First-principles data

According to r2SCAN, La2Nb3Si4 [P2_1/c] has an EFG V_zz (La) of 14.1 ×10²¹ V/m², an EFG asymmetry (La) of 0.52, a modulus of the lanthanum nuclear quadrupole coupling e²Qq/h of 70.5 MHz and a highest La NQR frequency of 14.7 MHz. At the r2SCAN+U level, Fe2MoO4 [C2/m] shows a VB effective density of states at 300 K of 4.6e+20 cm^-3, an energy separation to the next valence band of the same spin of 0.03 eV and a magnitude of the VBM offset between spin channels of 0.22 eV. According to r2SCAN, Sc2Mg2Ag3Zn [P-4m2] has a ΔH_f of -0.28 eV per atom. At the r2SCAN level, CaBiGaO4 [Cmcm] shows a number of 4p electrons per gallium atom in filled states of 0.8, a mean energy of the filled gallium 4p states measured from the valence band edge of -3.84 eV, a number of 2p electrons per oxygen atom in filled states of 5.1 and a mean energy of the filled oxygen 2p states measured from the valence band edge of -2.72 eV. At the r2SCAN level, Hf2Ge [I4/mcm] shows a Drude plasma frequency of 3.68 eV, a Fermi-surface rms average of v_F of 5.02 ×10⁵ m/s, a resistivity–mean free path product (ρλ) of 19.8 ×10⁻¹⁶ Ω m², a minimum unscreened plasma frequency of 2.88 eV, a maximum plasma energy ħω_p of 4.90 eV and a best-axis ρλ of 11.7 ×10⁻¹⁶ Ω m². At the r2SCAN level, TaNb5W6 [Immm] shows a Bader partial charge averaged over Ta sites of 0.63 e, a Bader partial charge averaged over Nb sites of 0.69 e and a Bader partial charge averaged over W sites of -0.68 e. At the r2SCAN level, BaSrPd4In2 [P-6m2] shows a Ba 5d partial density of states at the Fermi level per eV per Ba atom of 0.50, a Sr 4d partial density of states at the Fermi level per eV per Sr atom of 0.37, a Pd 4d partial density of states at the Fermi level per eV per Pd atom of 0.20, an In 5s partial density of states at the Fermi level per eV per In atom of 0.053 and an In 5p partial density of states at the Fermi level per eV per In atom of 0.69. According to r2SCAN, Sr6IrAg [P-31c] has a calculated electronic band gap of 0.00 eV.